First-principles data

CH₂CHC on Al/Cu-terminated θ-CuAl₂(101) by rev-vdW-DF2 (remark: this method missed its lab check) => formation energy relative to CH₄(g) and H₂(g) 3.72 eV
an O vacancy near the interface of nitrided SiO2 on 4H-SiC(11-20), 0.6 Å into the amorphous SiO2 from interface 1, at a site bonded to 2 Si, Fermi level at the VBM of 4H-SiC, against O2 molecules by HISS (remark: one site in one model; not checked against measurements) => E_form(q = +2) 5.21 eV, E_form(q = +1) 5.81 eV, E_form(q = 0) 6.23 eV, E_form(q = -1) 11.43 eV
SiH₂Cl on the Si-terminated (111) surface of CoSi₂ precovered with 5.4 Co/nm², simulation cell of 1.12 nm² in the surface plane by optB88-vdW//rev-vdW-DF2 (remark: the same calculation in rev-vdW-DF2 missed its lab check on clean surfaces) => ΔE_form with SiH₄, HCl and H₂ gases as the energy reference -2.98 eV, change in adsorption energy relative to the clean surface (positive = weaker binding) -1.26 eV
SiCl adsorbed on Si-terminated Mo₃Si(110) with 14.8 × 10¹⁴ atoms/cm² of predeposited Si, simulation cell of 1.35 nm² in the surface plane by RPBE//rev-vdW-DF2 (remark: the same calculation in rev-vdW-DF2 missed its lab check on clean surfaces; the layer has a lower arrangement that the search missed) => ΔE_form with SiH₄, HCl and H₂ gases as the energy reference -0.40 eV